crystal	system	method	remark	result
gaseous InCl(NEtMe)	name: chloro(ethylmethylamido)indium	G0W0@ωB97X-D3(BJ)//ωB97X-D3(BJ)	not checked against measurements	binding energy of occupied level 1 counted down from the HOMO, degenerate levels counted once 8.5 eV; binding energy of occupied level 2 counted down from the HOMO, degenerate levels counted once 9.8 eV; binding energy of occupied level 3 counted down from the HOMO, degenerate levels counted once 10.0 eV; binding energy of occupied level 4 counted down from the HOMO, degenerate levels counted once 10.2 eV; binding energy of occupied level 5 counted down from the HOMO, degenerate levels counted once 10.4 eV; binding energy of occupied level 6 counted down from the HOMO, degenerate levels counted once 10.7 eV
gaseous SbCl2(NHtBu)	name: (tert-butylamido)dichloroantimony	G0W0@ωB97X-D3(BJ)//ωB97X-D3(BJ)	-	binding energy of occupied level 1 counted down from the HOMO, degenerate levels counted once 9.4 eV
gaseous HfCl4(NH3)	name: amminetetrachlorohafnium	G0W0@ωB97X-D3(BJ)//ωB97X-D3(BJ)	not checked against measurements	binding energy of occupied level 1 counted down from the HOMO, degenerate levels counted once 11.3 eV; binding energy of occupied level 2 counted down from the HOMO, degenerate levels counted once 11.6 eV; binding energy of occupied level 3 counted down from the HOMO, degenerate levels counted once 11.8 eV; binding energy of occupied level 4 counted down from the HOMO, degenerate levels counted once 12.3 eV; binding energy of occupied level 5 counted down from the HOMO, degenerate levels counted once 12.5 eV; binding energy of occupied level 6 counted down from the HOMO, degenerate levels counted once 12.7 eV
gaseous FeCp(SiH3)(CO)2	name: dicarbonyl(cyclopentadienyl)(silyl)iron	G0W0@ωB97X-D3(BJ)//ωB97X-D3(BJ)	not checked against measurements	binding energy of occupied level 1 counted down from the HOMO, degenerate levels counted once 8.4 eV; binding energy of occupied level 2 counted down from the HOMO, degenerate levels counted once 8.4 eV; binding energy of occupied level 3 counted down from the HOMO, degenerate levels counted once 8.9 eV; binding energy of occupied level 4 counted down from the HOMO, degenerate levels counted once 9.2 eV; binding energy of occupied level 5 counted down from the HOMO, degenerate levels counted once 10.0 eV; binding energy of occupied level 6 counted down from the HOMO, degenerate levels counted once 10.0 eV
gaseous Zn(allyl)2	name: bis(allyl)zinc	G0W0@ωB97X-D3(BJ)//ωB97X-D3(BJ)	-	binding energy of occupied level 1 counted down from the HOMO, degenerate levels counted once 8.2 eV
gaseous InMe(NH3)	name: ammine(methyl)indium	G0W0@ωB97X-D3(BJ)//ωB97X-D3(BJ)	-	binding energy of occupied level 1 counted down from the HOMO, degenerate levels counted once 6.8 eV
gaseous SeHBr	name: bromohydridoselenium	G0W0@ωB97X-D3(BJ)//ωB97X-D3(BJ)	-	binding energy of occupied level 1 counted down from the HOMO, degenerate levels counted once 9.3 eV; binding energy of occupied level 2 counted down from the HOMO, degenerate levels counted once 11.0 eV; binding energy of occupied level 3 counted down from the HOMO, degenerate levels counted once 11.9 eV; binding energy of occupied level 4 counted down from the HOMO, degenerate levels counted once 12.9 eV; binding energy of occupied level 5 counted down from the HOMO, degenerate levels counted once 14.6 eV
gaseous MoF(NH2)	name: amidofluoromolybdenum	G0W0@ωB97X-D3(BJ)//ωB97X-D3(BJ)	not checked against measurements	binding energy of occupied level 1 counted down from the HOMO, degenerate levels counted once 8.1 eV; binding energy of occupied level 2 counted down from the HOMO, degenerate levels counted once 8.4 eV; binding energy of occupied level 3 counted down from the HOMO, degenerate levels counted once 9.1 eV; binding energy of occupied level 4 counted down from the HOMO, degenerate levels counted once 9.3 eV; binding energy of occupied level 5 counted down from the HOMO, degenerate levels counted once 10.5 eV; binding energy of occupied level 6 counted down from the HOMO, degenerate levels counted once 13.1 eV
gaseous Si(NiPr2)	name: (diisopropylamido)silicon	G0W0@ωB97X-D3(BJ)//ωB97X-D3(BJ)	not checked against measurements	binding energy of occupied level 1 counted down from the HOMO, degenerate levels counted once 6.5 eV; binding energy of occupied level 2 counted down from the HOMO, degenerate levels counted once 9.2 eV; binding energy of occupied level 3 counted down from the HOMO, degenerate levels counted once 9.7 eV; binding energy of occupied level 4 counted down from the HOMO, degenerate levels counted once 10.3 eV; binding energy of occupied level 5 counted down from the HOMO, degenerate levels counted once 12.1 eV; binding energy of occupied level 6 counted down from the HOMO, degenerate levels counted once 12.3 eV
gaseous TiF4(NCMe)	name: (acetonitrile)tetrafluorotitanium	G0W0@ωB97X-D3(BJ)//ωB97X-D3(BJ)	not checked against measurements	binding energy of occupied level 1 counted down from the HOMO, degenerate levels counted once 13.7 eV; binding energy of occupied level 2 counted down from the HOMO, degenerate levels counted once 13.9 eV; binding energy of occupied level 3 counted down from the HOMO, degenerate levels counted once 14.1 eV; binding energy of occupied level 4 counted down from the HOMO, degenerate levels counted once 14.3 eV; binding energy of occupied level 5 counted down from the HOMO, degenerate levels counted once 14.7 eV; binding energy of occupied level 6 counted down from the HOMO, degenerate levels counted once 15.1 eV
gaseous BH2(OEt)	name: ethoxyborane	G0W0@ωB97X-D3(BJ)//ωB97X-D3(BJ)	-	binding energy of occupied level 1 counted down from the HOMO, degenerate levels counted once 11.6 eV; binding energy of occupied level 2 counted down from the HOMO, degenerate levels counted once 11.9 eV; binding energy of occupied level 3 counted down from the HOMO, degenerate levels counted once 12.7 eV; binding energy of occupied level 4 counted down from the HOMO, degenerate levels counted once 14.1 eV; binding energy of occupied level 5 counted down from the HOMO, degenerate levels counted once 14.3 eV; binding energy of occupied level 6 counted down from the HOMO, degenerate levels counted once 15.3 eV
gaseous AlH2(NEtMe2)	name: (ethyldimethylamine)dihydridoaluminium	G0W0@ωB97X-D3(BJ)//ωB97X-D3(BJ)	not checked against measurements	binding energy of occupied level 1 counted down from the HOMO, degenerate levels counted once 6.3 eV; binding energy of occupied level 2 counted down from the HOMO, degenerate levels counted once 9.8 eV; binding energy of occupied level 3 counted down from the HOMO, degenerate levels counted once 10.1 eV; binding energy of occupied level 4 counted down from the HOMO, degenerate levels counted once 10.8 eV; binding energy of occupied level 5 counted down from the HOMO, degenerate levels counted once 10.9 eV; binding energy of occupied level 6 counted down from the HOMO, degenerate levels counted once 12.7 eV
gaseous Ge(Me-amd)2	name: bis(N,N'-dimethylacetamidinato)germanium	G0W0@ωB97X-D3(BJ)//ωB97X-D3(BJ)	-	binding energy of occupied level 1 counted down from the HOMO, degenerate levels counted once 7.3 eV; binding energy of occupied level 2 counted down from the HOMO, degenerate levels counted once 7.6 eV; binding energy of occupied level 3 counted down from the HOMO, degenerate levels counted once 9.8 eV; binding energy of occupied level 4 counted down from the HOMO, degenerate levels counted once 10.8 eV; binding energy of occupied level 5 counted down from the HOMO, degenerate levels counted once 11.6 eV; binding energy of occupied level 6 counted down from the HOMO, degenerate levels counted once 13.1 eV
gaseous Zr(OMe)3(OSiMe3)	name: trimethoxo(trimethylsiloxo)zirconium	G0W0@ωB97X-D3(BJ)//ωB97X-D3(BJ)	not checked against measurements	binding energy of occupied level 1 counted down from the HOMO, degenerate levels counted once 10.0 eV; binding energy of occupied level 2 counted down from the HOMO, degenerate levels counted once 10.0 eV; binding energy of occupied level 3 counted down from the HOMO, degenerate levels counted once 10.4 eV; binding energy of occupied level 4 counted down from the HOMO, degenerate levels counted once 10.6 eV; binding energy of occupied level 5 counted down from the HOMO, degenerate levels counted once 11.0 eV; binding energy of occupied level 6 counted down from the HOMO, degenerate levels counted once 12.1 eV
gaseous MgCp(SH)	name: (cyclopentadienyl)(sulfanyl)magnesium	G0W0@ωB97X-D3(BJ)//ωB97X-D3(BJ)	-	binding energy of occupied level 1 counted down from the HOMO, degenerate levels counted once 9.0 eV
gaseous SH(OiPr)	name: hydrido(isopropoxo)sulfur	G0W0@ωB97X-D3(BJ)//ωB97X-D3(BJ)	-	binding energy of occupied level 1 counted down from the HOMO, degenerate levels counted once 9.4 eV; binding energy of occupied level 2 counted down from the HOMO, degenerate levels counted once 10.7 eV; binding energy of occupied level 3 counted down from the HOMO, degenerate levels counted once 12.2 eV; binding energy of occupied level 4 counted down from the HOMO, degenerate levels counted once 12.8 eV; binding energy of occupied level 5 counted down from the HOMO, degenerate levels counted once 13.4 eV; binding energy of occupied level 6 counted down from the HOMO, degenerate levels counted once 13.9 eV
gaseous WI6	name: tungsten hexaiodide	G0W0@ωB97X-D3(BJ)//ωB97X-D3(BJ)	not checked against measurements	binding energy of occupied level 1 counted down from the HOMO, degenerate levels counted once 8.6 eV; binding energy of occupied level 2 counted down from the HOMO, degenerate levels counted once 9.1 eV; binding energy of occupied level 3 counted down from the HOMO, degenerate levels counted once 9.5 eV; binding energy of occupied level 4 counted down from the HOMO, degenerate levels counted once 11.4 eV; binding energy of occupied level 5 counted down from the HOMO, degenerate levels counted once 12.0 eV; binding energy of occupied level 6 counted down from the HOMO, degenerate levels counted once 12.5 eV
gaseous TeCl3	name: tellurium trichloride	G0W0@ωB97X-D3(BJ)//ωB97X-D3(BJ)	not checked against measurements	binding energy of occupied level 1 counted down from the HOMO, degenerate levels counted once 9.4 eV; binding energy of occupied level 2 counted down from the HOMO, degenerate levels counted once 10.7 eV; binding energy of occupied level 3 counted down from the HOMO, degenerate levels counted once 11.0 eV; binding energy of occupied level 4 counted down from the HOMO, degenerate levels counted once 11.5 eV; binding energy of occupied level 5 counted down from the HOMO, degenerate levels counted once 11.8 eV; binding energy of occupied level 6 counted down from the HOMO, degenerate levels counted once 12.0 eV
gaseous EtCHO	name: propanal	G0W0@ωB97X-D3(BJ)//ωB97X-D3(BJ)	-	binding energy of occupied level 1 counted down from the HOMO, degenerate levels counted once 10.3 eV; binding energy of occupied level 2 counted down from the HOMO, degenerate levels counted once 12.9 eV; binding energy of occupied level 3 counted down from the HOMO, degenerate levels counted once 13.5 eV; binding energy of occupied level 4 counted down from the HOMO, degenerate levels counted once 13.8 eV; binding energy of occupied level 5 counted down from the HOMO, degenerate levels counted once 13.9 eV; binding energy of occupied level 6 counted down from the HOMO, degenerate levels counted once 15.6 eV
gaseous ReBr	name: rhenium monobromide	G0W0@ωB97X-D3(BJ)//ωB97X-D3(BJ)	not checked against measurements; a ground state's spin is unsure	binding energy of occupied level 1 counted down from the HOMO, degenerate levels counted once 7.9 eV; binding energy of occupied level 2 counted down from the HOMO, degenerate levels counted once 9.7 eV; binding energy of occupied level 3 counted down from the HOMO, degenerate levels counted once 10.4 eV; binding energy of occupied level 4 counted down from the HOMO, degenerate levels counted once 10.9 eV; binding energy of occupied level 5 counted down from the HOMO, degenerate levels counted once 11.5 eV; binding energy of occupied level 6 counted down from the HOMO, degenerate levels counted once 11.6 eV
gaseous InBr2I	name: dibromoiodoindium	G0W0@ωB97X-D3(BJ)//ωB97X-D3(BJ)	-	binding energy of occupied level 1 counted down from the HOMO, degenerate levels counted once 10.4 eV
gaseous AlMe2(SH)	name: dimethyl(sulfanyl)aluminium	G0W0@ωB97X-D3(BJ)//ωB97X-D3(BJ)	-	binding energy of occupied level 1 counted down from the HOMO, degenerate levels counted once 9.9 eV
gaseous AsMe2(iPr)	name: isopropyldimethylarsine	G0W0@ωB97X-D3(BJ)//ωB97X-D3(BJ)	-	binding energy of occupied level 1 counted down from the HOMO, degenerate levels counted once 8.6 eV; binding energy of occupied level 2 counted down from the HOMO, degenerate levels counted once 10.3 eV; binding energy of occupied level 3 counted down from the HOMO, degenerate levels counted once 11.0 eV; binding energy of occupied level 4 counted down from the HOMO, degenerate levels counted once 12.3 eV; binding energy of occupied level 5 counted down from the HOMO, degenerate levels counted once 13.6 eV; binding energy of occupied level 6 counted down from the HOMO, degenerate levels counted once 14.0 eV
gaseous NbF4(NHtBu)	name: (tert-butylamido)tetrafluoroniobium	G0W0@ωB97X-D3(BJ)//ωB97X-D3(BJ)	not checked against measurements	binding energy of occupied level 1 counted down from the HOMO, degenerate levels counted once 10.4 eV; binding energy of occupied level 2 counted down from the HOMO, degenerate levels counted once 12.2 eV; binding energy of occupied level 3 counted down from the HOMO, degenerate levels counted once 12.8 eV; binding energy of occupied level 4 counted down from the HOMO, degenerate levels counted once 13.2 eV; binding energy of occupied level 5 counted down from the HOMO, degenerate levels counted once 13.6 eV; binding energy of occupied level 6 counted down from the HOMO, degenerate levels counted once 13.8 eV